Task: estimate the PBEsol ΔSCF on r2SCAN+rVV10 geometries result for a C atom (bonded to 3 H and N; one of 4 alike) of intact adsorbed Hf(NEtMe)4 on amorphous SiO2 with a surface OH density of 4.1 nm⁻² (adsorbed at an areal density of 0.69/nm²) (remark: its lab check passed, but had no case like this; one small patch, and a learned potential made the glass; the surface is metastable, as it has a lower form; at best metastable, as a reacted form is lower).
Answer: binding energy Eb of the carbon 1s level with respect to the vacuum level of the surface without adsorbates (calibrated to one measured line) 290.81 eV

Task: estimate the CCSD(T)//ωB97X-D3(BJ) result for the gas-phase ion-pair formation e⁻ + SnMe2(OH)2 → SnMe2(OH)⁺ + OH⁻ + e⁻ (remark: not checked against measurements).
Answer: thermochemical onset at 0 K 9.01 eV

Task: estimate the r2SCAN result for an extra Ca atom in amorphous silicon oxycarbide with 9% C and no H (Fermi level at mid-gap) (remark: not checked against measurements; the glass is a bond-switching model).
Answer: ground-state charge state 2 e

Task: estimate the r2SCAN+rVV10 result for (cyclopentadienyl)tris(dimethylamido)zirconium adsorbed on pristine W(110) (surface cell area 1.13 nm²) (remark: crowded by its periodic images; the adsorbed molecule has a nearly broken bond).
Answer: supercell dipole moment change due to adsorption, positive when the positive end points to the vacuum 1.16 e Å, work function change upon adsorption -1.86 eV, ZPE correction to the adsorption energy -0.12 eV and molar entropy of adsorption (harmonic) at 250 °C and 1 bar -268 J/(mol K)